Within PBEsol on HSE06 geometries, substitutional F on the O site complexed with substitutional Fe on the Ga site in β-Ga2O3 in C2/m (charge 0, spin 2, on the O site with 3 Ga at a mean 1.91 Å and the Ga site with 6 O at a mean 2.00 Å, about C1 symmetry, nucleus: F with 2 Ga at 1.90 to 2.13 Å and 1 Fe at 2.26 Å, part of the defect, 2.26 Å from the atom with the most spin) (remark: in a test radical the isotropic part was over 25% off the all-electron value) is found to have an isotropic ¹⁹F hyperfine coupling a of 67.8 MHz and an axial ¹⁹F hyperfine coupling b (A∥ = a + 2b) of 14.3 MHz.
Substitutional F on the O site complexed with substitutional N on the O site in orthorhombic HfO2 in Pca21 (charge -1, spin 1/2, on the O site with 3 Hf at a mean 2.10 Å and the O site with 4 Hf at a mean 2.18 Å, about C1 symmetry, nucleus: F with 3 Hf at 2.15 to 2.31 Å, part of the defect, 2.15 Å from the atom with the most spin) was studied in r2SCAN on HSE06 geometries (remark: this charge is never the stable one; the electron may be partly the host's own; in a test radical the isotropic part was over 25% off the all-electron value), where its isotropic ¹⁹F hyperfine coupling a equals 2.24 MHz and its axial ¹⁹F hyperfine coupling b (A∥ = a + 2b) equals 4.48 MHz.
Substitutional F on the O site complexed with substitutional Y on the Zr site in ZrHfO4 in Pc (polar orthorhombic phase, Hf and Zr in alternate (001) planes, charge +1, spin 1/2, on the O site with 1 Hf and 2 Zr at a mean 2.11 Å, about C1 symmetry, nucleus: F with 1 Hf at 2.17 Å, 1 Y at 2.20 Å, 1 Zr at 2.27 Å and 1 O at 2.41 Å, part of the defect, 3.18 Å from the atom with the most spin) was studied in r2SCAN on HSE06 geometries (remark: a lower, rearranged state exists; in a test radical the isotropic part was over 25% off the all-electron value), where its isotropic ¹⁹F hyperfine coupling a equals -0.20 MHz and its axial ¹⁹F hyperfine coupling b (A∥ = a + 2b) equals 1.30 MHz.
Within DD-PBE0 on HSE06 geometries, B on Si's site next to interstitial F in 4H-SiC in P63mc (4H polytype, charge -1, spin 1/2, on the quasi-cubic site of Si, about C1 symmetry, nucleus: F with 1 B at 1.39 Å, part of the defect, 1.9 Å from the atom with the most spin) (remark: this charge is never the stable one) is found to have an isotropic ¹⁹F hyperfine coupling a of 1199 MHz, an axial ¹⁹F hyperfine coupling b (A∥ = a + 2b) of 124 MHz and a net spin on the atom (in its Voronoi cell) of 0.078 electrons.
Substitutional B on the Si site complexed with substitutional F on the O site in tetragonal HfSiO4 in I41/amd (charge -1, spin 1/2, about Cs symmetry, nucleus: F with 2 Hf at 2.06 to 2.18 Å, part of the defect, 2.64 Å from the atom with the most spin) was studied in DD-PBE0 on HSE06 geometries (remark: this charge is never the stable one), where its isotropic ¹⁹F hyperfine coupling a equals -2.31 MHz, its axial ¹⁹F hyperfine coupling b (A∥ = a + 2b) equals 1.57 MHz and its net spin on the atom (in its Voronoi cell) equals 0.001 electrons.
S on Si's site next to interstitial F in diamond cubic Si in Fd-3m (charge 0, spin 1/2, about Cs symmetry, nucleus: F with 1 Si at 1.62 Å, part of the defect, 3.24 Å from the atom with the most spin) was studied in DD-PBE0 on HSE06 geometries (remark: probably depends on the cell's size; sensitive to the k-mesh; rough, as it's sensitive to the k-mesh), where its isotropic ¹⁹F hyperfine coupling a equals 36.6 MHz and its axial ¹⁹F hyperfine coupling b (A∥ = a + 2b) equals 3.03 MHz.
Within DD-PBE0 on HSE06 geometries, substitutional Ca on the Y site complexed with substitutional F on the O site in C-type Y2O3 (charge +1, spin 1/2, on the Y site with 6 O at a mean 2.28 Å, about C1 symmetry, nucleus: F with 3 Y at 2.34 to 2.47 Å and 1 Ca at 2.43 Å, part of the defect, 3.65 Å from the atom with the most spin) is found to have an isotropic ¹⁹F hyperfine coupling a of -0.52 MHz, an axial ¹⁹F hyperfine coupling b (A∥ = a + 2b) of 1.14 MHz and a net spin on the atom (in its Voronoi cell) of 0.000 electrons.
Within PBEsol on HSE06 geometries, F on O's site next to Zr on Si's site in α-quartz SiO2 in P3221 (charge 0, spin 1/2, about C1 symmetry, nucleus: F with 1 Si at 1.69 Å and 1 Zr at 2.24 Å, part of the defect, 2.24 Å from the atom with the most spin) (remark: this charge is never the stable one; in a test radical the isotropic part was over 25% off the all-electron value) is found to have an isotropic ¹⁹F hyperfine coupling a of 537 MHz and an axial ¹⁹F hyperfine coupling b (A∥ = a + 2b) of 122 MHz.
Within PBEsol on HSE06 geometries, substitutional F on the O site complexed with substitutional F on the O site in α-Al2O3 in R-3c (charge -1, spin 1/2, about C1 symmetry, nucleus: F with 2 Al at 1.89 to 1.93 Å and 1 F at 2.06 Å, part of the defect, 1.89 Å from the atom with the most spin) (remark: this charge is never the stable one; in a test radical the isotropic part was over 25% off the all-electron value) is found to have an isotropic ¹⁹F hyperfine coupling a of 25.4 MHz and an axial ¹⁹F hyperfine coupling b (A∥ = a + 2b) of 49.0 MHz.
Substitutional F on the O site complexed with substitutional Sc on the Mg site in MgO (charge 0, spin 1, about Cs symmetry, nucleus: F with 3 Mg at 1.95 to 1.98 Å and 1 Sc at 2.34 Å, part of the defect, 2.34 Å from the atom with the most spin) was studied in r2SCAN on HSE06 geometries (remark: the ground state is unsure; in a test radical the isotropic part was over 25% off the all-electron value), where its isotropic ¹⁹F hyperfine coupling a equals 637 MHz and its axial ¹⁹F hyperfine coupling b (A∥ = a + 2b) equals 28.8 MHz.